tetragonal Ca4PtAu2Cd (space group P4/mmm, no. 123) by r²SCAN -> density 7.59 g/cm³, energy above competing phases 63 meV/atom, cohesive energy 3.46 eV/atom, states at Fermi level 0.64 per eV per atom
GdIr4Zn (space group Cmmm) by r²SCAN -> density 16.14 g/cm³, cohesive energy 5.97 eV/atom, states at Fermi level 1.10 per eV per atom
cubic La3Ag3Bi4 (space group I-43d, no. 220) by r2SCAN+rVV10 -> density 9.44 g/cm³, energy above competing phases 38 meV/atom, cohesive energy 4.00 eV/atom
TaNbO5 (space group Cc) by r2SCAN+rVV10 -> density 7.08 g/cm³, energy above competing phases 0 meV/atom, cohesive energy 7.23 eV/atom
tetragonal Pb4SnTe5 (space group I4/mmm, no. 139) by r2SCAN+rVV10 -> density 7.80 g/cm³, energy above competing phases 3 meV/atom, cohesive energy 3.28 eV/atom
trigonal BaCoON (space group P3_1, no. 144) by r2SCAN+rVV10 -> density 5.77 g/cm³, energy above competing phases 183 meV/atom, cohesive energy 4.96 eV/atom
perovskite NdCrO3 by r2SCAN+U -> density 7.02 g/cm³, energy above competing phases -118 meV/atom [experimental value: density = 7.088 g/cm³ (perovskite, from unit-cell volume)]
K2LiGaAs2 (space group Pmmn) by r2SCAN+rVV10 -> density 3.20 g/cm³, energy above competing phases 86 meV/atom, cohesive energy 2.74 eV/atom